Calculated properties

[HISS] calcium carbide-II (C2/c): theoretical smallest direct gap = 4.684 eV
[GLLB-SC] ordered Mg₀.₂₅Cd₀.₇₅S (P-4m2): theoretical smallest direct gap = 2.975 eV